DFT results

We ran r2SCAN+rVV10 on PtN2 [Pa-3] and found that its volume is 9 A^3/atom.
We ran DFT-HSE06 on Pb4Zr3TiO12 [Pm] and found that its heat of formation is -2.5 eV/atom.
We ran DFT-r2SCAN on the (20-1) surface of Y2Hf2N3 [C2/m] and found that its surface formation energy is 1.9 J/m².
We ran r2SCAN+U on Ba₃O₇Ru₂ [No. 139] (remark: the magnetic order is undecided) and found that its net spin moment is 0.3 Bohr magnetons per atom.
When the (021) surface of Sc2ZrO [Cmmm] is calculated with DFT-r2SCAN, the electron work function is 3.2 eV.
When MgCu2-type Al₂Sr(100) [No. 227] is calculated with DFT-r2SCAN, the electron work function is 2.9 eV.
Experiment gives MnSiO3 (C2/c) a bulk modulus of 88 GPa (clinopyroxene HP-C2/c, high-pressure phase). We ran r2SCAN+U on manganese metasilicate (MnSiO₃) [No. 15] and found that its bulk modulus K is 93 GPa.
We ran r2SCAN+rVV10 on GaSb₃Zr₂ [No. 115] and found that its bulk modulus K is 101 GPa.
When cubic strontium titanium oxide(210) is calculated with r2SCAN+rVV10, the surface formation energy is 1.5 J/m².
We ran DFT-r2SCAN on C₂GeZr₄ [No. 63] and found that its volume is 16 A^3/atom.
When In7SbSi8O28 [C2] is calculated with r2SCANh, the net spin moment is 0.0 Bohr magnetons per atom.
When Sr3HgO [Pm-3m] is calculated with r2SCAN+rVV10, the net spin moment is 0.0 Bohr magnetons per atom.
As measured, Cu3Mn4O12Y (Im-3) has a saturation moment per atom of 0.47 μB (distorted perovskite, NaMn7O12 type, 4.2 K, magnetisation isotherms). We ran DFT-r2SCAN on A-site-ordered perovskite Cu₃Mn₄O₁₂Y and found that its maximum local moment m_max is 2.71 μB, its magnetization is 0.62 T, its absolute DOS spin polarization at EF is 100 % and its energy gain of the FM state over the most stable alternative spin configuration is -85 meV per magnetic atom.
We ran DFT-r2SCAN on BiO₆₄Sc₁₅Ta₁₆ [No. 5] and found that its heat of formation is -3.4 eV/atom.
When La₃Tl(111) [No. 221] is calculated with DFT-r2SCAN, the surface formation energy is 0.8 J/m².
When B₂GeNi₅O₁₀ [No. 26] is calculated with r2SCAN+U, the bulk modulus K is 185 GPa.
We ran r2SCANh on AuCu₁₅S₈Se₁₆Si₈ [No. 1] and found that its calculated band gap with SOC is 1.74 eV, its density ρ is 5.08 g/cm³ and its signed distance to the hull of all other phases (positive above) is 42 meV/atom.
We ran r2SCAN, against HSE06's band edges on Nb_W in monoclinic yttrium oxytungstate and found that its EC − ED is 3.72 eV, its acceptor ionisation energy (EA − EV) is 1.12 eV and its energy separation between the deepest defect level and the nearest band edge is 1.12 eV.
In experiments on HfO2 (monoclinic, P21/c), the formation enthalpy is -1144.7 kJ/mol, or -3.9547 eV/atom (298 K). When cubic HfO2 [Fm-3m] is calculated with DFT-r2SCAN, the heat of formation is -3.8 eV/atom.
When S₄Sb₂Si(0001) [No. 166] is calculated with r2SCAN+rVV10, the ionization potential is 5.4 eV.
We ran r2SCAN+rVV10 on NaPtCu [P4/nmm] and found that its net spin moment is 0.0 Bohr magnetons per atom.
We ran DFT-r2SCAN on AuTb₆Te₅ [No. 12] and found that its E_form of the lowest-energy stoichiometric antisite pair is 0.79 eV.
In the lab, TiN (Fm-3m) shows a bulk modulus of 277 GPa. We ran DFT-r2SCAN on rock-salt TiN [Fm-3m] and found that its bulk modulus K is 297 GPa.
We ran DFT-HSE06 on InTaO4 [C2/m] and found that its calculated Eg (direct) is 5.73 eV and its calculated band gap with SOC is 5.18 eV.
We ran DFT-r2SCAN on Ge₄Ni₆Sr [No. 187] and found that its heat of formation is -0.3 eV/atom.
We ran DFT-r2SCAN on DyPtAl [Pnma] and found that its G-modulus is 40 GPa and its Young's modulus E is 108 GPa.
When B₆Ba₆HfMgO₁₈ [No. 148] is calculated with DFT-HSE06, the calculated energy gap is 6.4 eV.
When CN₇Ti₈(100) [No. 225] is calculated with DFT-r2SCAN (remark: on the Ti4CN3 side of (100), N next to Ti, H to C), the adsorption energy ΔE_ads of NH₃ dissociated into neighboring fragments, calculated with r2SCAN is -0.05 eV.
When Kᵢ in In₄Se₄Sn [No. 205] is calculated with the study of a defect (r2SCAN, against HSE06's band edges), the defect formation energy for a midgap Fermi level, minimized over the allowed atomic chemical potentials is 0.95 eV and the interstitial formation energy at mid-gap (elemental reference) is -0.84 eV.
When Mo3Zn2GaN [Fd-3m] is calculated with DFT-r2SCAN, the heat of formation is -0.2 eV/atom.
We ran DFT-r2SCAN on KNb₂O₆Sr [No. 123] and found that its heat of formation is -3.0 eV/atom.
When Ta5Ga3 [I4/mcm] is calculated with RPBE, the DFT (RPBE) adsorption energy for H* is -1.07 eV.